First-principles data

r²SCAN+rVV10 run on B₇O₉F₃ (P1) finished: formation enthalpy = -2.64 eV/atom
r²SCAN+rVV10 run on Sn5Sb2Te8 (P-3m1) finished: formation enthalpy = -0.23 eV/atom
r²SCAN+rVV10 run on CuCoP2S6 (P-31c) finished: total magnetic moment per atom = 0.00 Bohr magnetons per atom
DFT-r2SCAN run on Mg₂Ru₃Ir₂Si₃ (R-3m) finished: elastic shear modulus = 122 GPa, Young's modulus (Y) = 311 GPa
r²SCAN+rVV10 run on LiSr₂Be₂N₃ (Immm) finished: formation enthalpy = -0.94 eV/atom
DFT-PBE run on Li2Zn3S4 (P-43m) finished: volume = 18.9 Å³/atom
r²SCAN+U run on Mn2V2O9 (Immm) (remark: the magnetic order is undecided) finished: max. atomic moment = 2.49 Bohr magnetons, magnetization = 0.46 T, FM stabilisation energy against the most favourable competing order = 0.0 meV per magnetic atom
r²SCAN+rVV10 run on CsLuI₂Cl₂ (Cmcm) finished: total magnetic moment per atom = 0.00 Bohr magnetons per atom
r²SCAN+rVV10 run on Ge₄AsPS₄ (C2/m) finished: total magnetic moment per atom = 0.00 Bohr magnetons per atom
DFT-r2SCAN run on CaHfN₂ (R-3m) finished: crystallographic density D_x = 7.88 g cm⁻³, E_coh = 6.32 eV/atom
DFT-r2SCAN run on Sc2Fe (P-1) finished: volume = 19.8 Å³/atom
DFT-r2SCAN run on Li2Zn(CO3)2 (R-3) finished: formation enthalpy = -1.80 eV/atom
GW (G₀W₀@r²SCAN) run on Tl₂YAgTe₃ (P2₁/m), start: r²SCAN finished: computed band gap = 1.42 eV
r²SCAN+U run on Ag₂NiF₈ (P-1) finished: max. atomic moment = 1.70 Bohr magnetons, magnetization = 0.00 T, FM stabilisation energy against the most favourable competing order = -4 meV per magnetic atom
DFT-r2SCAN run on Ca2AlNbO6 (P21/c) finished: volume = 11.1 Å³/atom
LDA against the same mixture run on NaLi₂Cl₃ (P4₂/mnm), compare: mixture finished: E(compound) − E(competing-phase mixture) in DFT-LDA = 78 meV atom⁻¹
DFT-r2SCAN run on Li3Ca2Ni3N3 (P-62m) finished: computed band gap = 0.00 eV
DFT-PBE run on ordered Hf₀.₅Ti₁.₅Mo (Imm2) finished: computed band gap = 0.00 eV
DFT-PBE run on Zr2Cu8Be9 (R-3m) finished: volume = 11.1 Å³/atom
r²SCANh run on NaBaPdH₃ (P6₃/mmc) finished: volume = 16.0 Å³/atom
DFT-PBE run on LiPd3 (Fm-3m) finished: formation enthalpy = -0.18 eV/atom
DFT-r2SCAN run on Sr₂FeRhO₆ (I4/m) finished: computed band gap = 0.00 eV
evGW0 from r²SCAN run on γ-lithium aluminum oxide finished: minimum direct band gap (evGW0) = 8.62 eV
DFT-r2SCAN run on CaCu₂O₄ (I4₁/a) finished: formation enthalpy = -1.50 eV/atom